First-principles data

Task: estimate the HSE06-D3(BJ)//r2SCAN+rVV10 with a CCSD(T) cluster correction result for the etch step (*O)2Si(OH)2 + H2O(g) + NH3(g) → (*O)Si(OH)3 + *OH + NH3(g) (H2O breaking the Si-O back bond, with NH3 as the proton's relay; once the site has reacted with 1 H2O) on hydroxylated α-cristobalite SiO₂(101) (4.9 OH/nm², single silanols) (periodic slab with a lateral area of 1.63 nm²) (remark: r2SCAN+rVV10 missed its lab check on barriers; a higher saddle may lie on the way; the saddle covers only a later part of the step; the saddle covers only part of the step).
Answer: transition-state energy relative to the adsorbed products 0.55 eV

Task: estimate the HSE06-D3(BJ)//r2SCAN+rVV10 result for the etch step *Al + *NH2 + HF(g) + HF(g) → *Al-F + HF(g) + NH3(g) (HF turning NH2 into NH3, with a second HF as the proton's relay) on slab of AlN(101̄0) with one NH₂ adsorbed at each top-layer Al site and one H at each top-layer N site (periodic slab with a lateral area of 0.93 nm²) (remark: not checked against measurements; a higher saddle may lie on the way; the saddle covers only a later part of the step; the saddle covers only part of the step).
Answer: transition-state energy relative to the adsorbed products 0.06 eV

Task: estimate the HISS result for O-vacancy defect near the interface of an amorphous Al₂O₃ film on amorphous InGa₃Zn₂O₈ (1.2 Å into the amorphous Al2O3 from interface 1, total charge 0, reaction: the O vacancy + H2 → 2 H on its cations) (remark: one path at one site in one model; the products have a lower arrangement; not checked against measurements).
Answer: reverse energy barrier 1.04 eV and EFS − EIS -0.50 eV

Q: What does r2SCAN+rVV10 give for the ligand transfer O* + NbCl5 → O-NbCl4* + Cl*, which hands Cl to a top In atom (originally bonded to 5 O) on (111)-oriented bixbyite In₂O₃ with a clean surface (lateral cell area of 1.78 nm²) (remark: not checked against measurements; a higher saddle may lie on the way; other bonds change too)?
A: The reverse activation barrier, Ea,rev is 1.99 eV.

Q: What does DFT-HSE06 give for an O vacancy near the interface of amorphous SiO2 on amorphous InGaZnO4 (0.1 Å into the amorphous SiO2 from interface 2, total charge +2, reaction: H in the O vacancy + H on a nearby anion → the vacancy + H2) (remark: one path at one site in one model; the end was held apart, and is no minimum; a doubtful saddle; no saddle lies above both ends; not checked against measurements)?
A: The reverse energy barrier is 0.00 eV.

Q: What does RPBE//r2SCAN+rVV10 give for the reaction Si2H6(g) → SiH3* + SiH3* (dissociative adsorption; the two halves go to facing atoms of two dimer rows) at whichever two nearby dimer atoms give the lowest path (bare Ge and bare Ge) on clean Ge(001)-(2×1) under +1.5% biaxial strain (2.64 nm² slab cell) (remark: r2SCAN+rVV10 missed its lab check on barriers; a lower path may exist; other bonds change too; the product isn't quite the equation's)?
A: The barrier for the reverse reaction is 0.42 eV.

Task: estimate the HISS result for normal Ge-Ge bond near the interface between Ge(001) and GeO₂ (1.1 Å into the Ge from interface 1, total charge +1, reaction: Ge-H-Ge → Ge-Ge + H on a nearby anion) (remark: one path at one site in one model; more than one step, with one saddle converged; the products have a lower arrangement; not checked against measurements).
Answer: reverse energy barrier 1.62 eV

Task: estimate the RPBE//r2SCAN+rVV10 result for the reaction GeH3CH3(g) → GeH2CH3* + H* (dissociative adsorption) at neighbouring atoms of two dimers in one row (bare Si and bare Si) on clean Si(001)-2×1 (2.36 nm² cell) (remark: r2SCAN+rVV10 missed its lab check on barriers; other bonds change too; the product isn't quite the equation's).
Answer: barrier for the reverse reaction 1.64 eV

Task: estimate the HISS result for a regular O atom near the interface of amorphous Al2O3 on amorphous In3GaZn2O8 (3.9 Å into the amorphous In3GaZn2O8 from interface 1, total charge +1, reaction: O-H → H on another O, sought towards the channel's middle) (remark: one path at one site in one model; may include a change elsewhere in the stack; more than one step, with one saddle converged; the products have a lower arrangement; not checked against measurements).
Answer: reverse energy barrier 0.38 eV

Q: What does DFT-r2SCAN give for a C DB backed by three Si atoms near the 4H-SiC(0001)/Al₂O₃ interface (1.0 Å into the 4H-SiC from interface 2, the C face, (000-1), of 4H-SiC against Al2O3, total charge +1, reaction: C-H → bare C + H in a nearby bond) (remark: one path at one site in one model; the products have a lower arrangement; the same calculation in HSE06 missed its lab check)?
A: The reverse energy barrier is 1.81 eV.

Q: What does DFT-r2SCAN give for an N dangling bond (backed by two Si) near the interface of Si2N2O on Si(001) (4.6 Å into the amorphous Si2N2O from interface 1, total charge 0, reaction: N• + H2 → N-H + H) (remark: one path at one site in one model; not checked against measurements)?
A: The reverse energy barrier is 0.43 eV.

Q: What does DFT-r2SCAN give for a near-interface Si dangling bond with two Si and one O back-bonds at SiO₂ on Si-strained Si₀.₇₅Ge₀.₂₅(001) (0.7 Å into the Si0.75Ge0.25 from interface 2, total charge 0, reaction: Si-H → H in one of that atom's back bonds) (remark: one path at one site in one model; the end is hardly a minimum; the same calculation in HSE06 missed its lab check)?
A: The reverse energy barrier is 0.01 eV and the EFS − EIS is 1.84 eV.

Task: estimate the DFT-r2SCAN result for a regular Si-O bond near the interface of SiO2 on the polar faces of GaN (1.3 Å into the amorphous SiO2 from interface 1, the Ga face, (0001), of GaN against SiO2, total charge 0, reaction: Si-O + H2O → Si-OH + H-O) (remark: one path at one site in one model; an end point may not be fully relaxed; more than one step, with one saddle converged; the products have a lower arrangement; not checked against measurements).
Answer: reverse energy barrier 2.01 eV

Q: What does HISS give for an As_2O≡Ga• centre near the interface of Al₂O₃ on cation-terminated In₀.₅Ga₀.₅As(001) (0.5 Å into the In0.5Ga0.5As from interface 2, the lower cation-terminated (001) face of In0.5Ga0.5As against Al2O3, total charge 0, reaction: among the atoms of Ga• + HF, a step that breaks In-As, In-F, Al-O and O-H and forms Ga-F, In-H and Al-F) (remark: one path at one site in one model; a more direct path may be much lower; the products have a lower arrangement; not checked against measurements)?
A: The reverse energy barrier is 0.36 eV.

Task: estimate the LC-ωPBE result for an N dangling bond bonded to three Ga in the Al₂O₃/GaN(0001) interfacial region (1.0 Å into the GaN from interface 2, the N face, (000-1), of GaN against Al2O3, total charge 0, reaction: N• + H2 → N-H + H) (remark: one path at one site in one model; not checked against measurements).
Answer: reverse energy barrier 0.65 eV

Q: What does HISS give for defect-free O site near the all-amorphous interface of HfO₂ on In₃GaZn₂O₈ (1.7 Å into the amorphous In3GaZn2O8 from interface 1, total charge +1, reaction: O-H → H on another O, sought towards the channel's middle) (remark: one path at one site in one model; the products have a lower arrangement; not checked against measurements)?
A: The reverse energy barrier is 0.53 eV and the EFS − EIS is 0.26 eV.

Q: What does HISS give for a regular Si-N bond near the interface of Si3N4 on Si(001) (0.5 Å into the Si from interface 1, total charge 0, reaction: Si-N + H2O → Si-OH + H-N) (remark: one path at one site in one model; not checked against measurements)?
A: The reverse energy barrier is 0.84 eV.

Q: What does HISS give for V_O near the Si₄O₅N₂/Si(001) interface (4.7 Å into the amorphous Si4O5N2 from interface 1, total charge 0, reaction: among the atoms of Si-Si + a free H atom, a step that forms Si-H) (remark: one path at one site in one model; a more direct path may be much lower; a doubtful saddle; no saddle lies above both ends; not checked against measurements)?
A: The reverse energy barrier is 3.39 eV.

Q: What does DFT-HSE06 give for a Si dangling bond (backed by three O) near the interface of SiO2 on the polar faces of 4H-SiC (4.6 Å into the amorphous SiO2 from interface 1, the Si face, (0001), of 4H-SiC against SiO2, total charge 0, reaction: Si-H + NH3 → Si-NH2 + H2) (remark: one path at one site in one model; an end point may not be fully relaxed; more than one step, with one saddle converged; not checked against measurements)?
A: The reverse energy barrier is 2.38 eV.

Q: What does DFT-r2SCAN give for silicon dangling bond with two Si neighbors and one O neighbor, near the interface between Si(001) and SiO₂ (1.2 Å into the Si from interface 1, total charge 0, reaction: Si• + NH3 → Si-NH2 + H) (remark: one path at one site in one model; the released atom ends up bonded, not free; an end point may not be fully relaxed; more than one step, with one saddle converged; the path dips below its end; not checked against measurements)?
A: The reverse energy barrier is 0.61 eV.

Task: estimate the RPBE//r2SCAN+rVV10 result for the reaction H* + H* → H2(g) (recombinative desorption) at neighbouring atoms of two dimers in one row (Ge-H and Ge-H) on otherwise clean Ge(001) 2×1 surface with one substitutional C atom dimerised with the first atom (2.56 nm² slab cell) (remark: r2SCAN+rVV10 missed its lab check on barriers; a spin crossing wasn't calculated; a structure isn't fully relaxed; its electronic state is in doubt).
Answer: barrier for the back reaction of the adsorbed products 0.51 eV

Task: estimate the DFT-HSE06 result for O-vacancy defect near the interface of an amorphous HfO₂ film on amorphous In₂O₃ (2.4 Å into the amorphous In2O3 from interface 1, total charge +2, reaction: H in the O vacancy + H on a nearby anion → the vacancy + H2) (remark: one path at one site in one model; an end point may not be fully relaxed; may include a change elsewhere in the stack; not checked against measurements).
Answer: reverse energy barrier 0.26 eV

Q: What does r2SCAN+rVV10 give for the reaction H2 → H* + H* (dissociative adsorption) on bare a-InGaZnO₄ (periodic cell with a 1.16 nm² cross section) (remark: this method missed its lab check on barriers; a product with both H on O may be much lower; one patch of a glass that a learned potential made)?
A: The activation energy of the backward reaction is 0.56 eV.

Q: What does RPBE//r2SCAN+rVV10 give for the etch step *TaOF2 + *F → TaOF3(g) (the Ta is an adatom, and takes F from the terrace) on Ta(110) with a terrace F coverage of 3.3 nm⁻² (lateral cell area of 1.23 nm²) (remark: not checked against measurements)?
A: The ETS − E_products(ads) is 0.21 eV.

Q: What does r2SCAN+rVV10 give for the reaction SiH3* → SiH2* + H* (decomposition of an adsorbed fragment; the group's H moves to a surface Si atom that is three or more bonds from its site, and its Si atom bonds to a surface Si atom that is bonded to its site) at the two atoms of one dimer (Si-SiH3 and Si-H) on otherwise clean Si(001)-2×1 with one C atom in the nearest like top site not bonded to the site (2.36 nm² slab cell) (remark: this method missed its lab check on barriers; a bare dimer is flat rather than buckled in some state; a lower path may exist; a spin crossing wasn't calculated; a structure isn't fully relaxed; its electronic state is in doubt; the product isn't quite the equation's)?
A: The backward barrier from an intermediate is 0.40 eV.

Task: estimate the HSE06-D3(BJ)//r2SCAN+rVV10 result for the etch step PF3(g) → F (on 2 Zn) + PF2 (on 1 O and 1 Zn) (PF3 breaking its P-F bond) on bare wurtzite ZnO(10-10) (1.34 nm² cell) (remark: not checked against measurements; the path starts from an adduct; the saddle covers only a later part of the step; the saddle covers only part of the step).
Answer: reverse activation barrier 0.03 eV

Task: estimate the DFT-r2SCAN result for a dangling bond on a Si atom with two Si-Ge bonds and one Si-Si bond near the interface of a HfO₂/SiO₂ gate stack on Si₀.₇₅Ge₀.₂₅(001) pseudomorphically strained to Si (0.6 Å into the Si0.75Ge0.25 from interface 4, the lower (001) face of Si0.75Ge0.25 against SiO2, total charge 0, reaction: Si-H + HF → Si-F + H2) (remark: one path at one site in one model; the products have a lower arrangement; not checked against measurements).
Answer: reverse energy barrier 1.88 eV and EFS − EIS -0.24 eV

Q: What does rev-vdW-DF2//r2SCAN+rVV10 give for the etch step *HfF3 + HF(g) → *HfF3-F + H (on 1 O) (HF splitting its H-F bond; once the site has reacted with 3 HF) on bare amorphous HfO2 (1.19 nm² cell) (remark: not checked against measurements; a higher saddle may lie on the way; a lower path may exist; one patch of a glass that a learned potential made; other bonds change too; the product isn't quite the equation's)?
A: The reverse activation barrier, Ea,rev is 0.63 eV.

Task: estimate the HISS result for an O vacancy near the interface in HfO₂/SiO₂/Si(001) (0.1 Å into the amorphous HfO2 from interface 2, the first interface of SiO2 with HfO2, total charge +1, reaction: H in the O vacancy → the vacancy + H on a nearby anion) (remark: one path at one site in one model; the products have a lower arrangement; not checked against measurements).
Answer: reverse energy barrier 0.61 eV and EFS − EIS 1.47 eV

Q: What does LC-ωPBE give for a dangling bond on a Ga atom back-bonded to two As and one O, near the interface between Al₂O₃ and GaAs(001) terminated by Ga (0.5 Å into the GaAs from interface 2, the lower cation-terminated (001) face of GaAs against Al2O3, total charge 0, reaction: Ga• + H2O → Ga-OH + H) (remark: one path at one site in one model; the released atom ends up bonded, not free; the products have a lower arrangement; not checked against measurements)?
A: The reverse energy barrier is 0.88 eV.

Q: What does RPBE give for a vacant O site near the interface of orthorhombic-phase Hf₀.₅Zr₀.₅O₂(100) on amorphous SiO₂ (1.8 Å into the amorphous SiO2 from interface 1, total charge 0, reaction: Si-Si + H2 → Si-H + H-Si) (remark: one path at one site in one model; the products have a lower arrangement; not checked against measurements)?
A: The reverse energy barrier is 1.82 eV and the EFS − EIS is 0.62 eV.

Task: estimate the ωB97M-V//r2SCAN+rVV10 result for the ligand transfer F* + SiCl4 → Cl* + SiFCl3, which hands Cl to the added Al atom (originally bonded to 5 F; already with 2 Cl in place of as many F) on defective α-AlF₃(011̄2) surface with one AlF₃ added as an ad-unit (lateral cell area of 1.92 nm²) (remark: r2SCAN+rVV10 missed its lab check on barriers; a higher saddle may lie on the way; other bonds change too; the barrier may be largely the molecule's release from another site).
Answer: ETS − E_products(ads) 0.83 eV